crystal; system; method; remark; result
Si(100)-(2×1) slab with one OH at the same end of every dimer in a row and one H at the opposite end; "surface Si atom (bonded to H and 2 Si, and to C of the adsorbate; 1.4 Å below the adsorbate-free surface's top heavy atom) beside reacted EtCOOH (inserted into a surface Si-Si bond), surface coverage 0.85 nm⁻²"; r²SCAN on r²SCAN+rVV10 geometries; other products may be lower; "Bader charge of Si (ground state) 1.22 e; Bader charge of Si (with the core hole, counting its charge) -0.08 e"
amorphous SiO2 with 2.1 OSiMe3 and 2.1 OH per nm²; "surface Si atom (bonded to O and 3 C; 1.4 Å below the surface's top heavy atom; one of 3 alike)"; r²SCAN on r²SCAN+rVV10 geometries; "one small patch, and a learned potential made the glass; the surface is metastable, as it has a lower form"; "Bader charge of Si (ground state) 2.91 e; Bader charge of Si (with the core hole, counting its charge) 2.19 e; range of the initial-state Si 2p3/2 shifts over the like atoms (highest less lowest) 0.28 eV"
β-Si₃N₄(0001) termination carrying 6.0 NH₂ + 6.0 NH per nm²; "Si atom (in C5H13O2Si; bonded to 2 O and C, and to N of the surface) of the adsorbed product of the step N-H* + Si(nPr)(OMe)3 → N-Si(nPr)(OMe)2* + MeOH, surface coverage 0.67 nm⁻²"; r²SCAN on r²SCAN+rVV10 geometries; the product may have lower forms; "Bader charge of Si (ground state) 3.06 e; Bader charge of Si (with the core hole, counting its charge) 2.88 e; adsorbate's gain of Bader electrons with the core hole (which overstates the charge transfer) 0.31"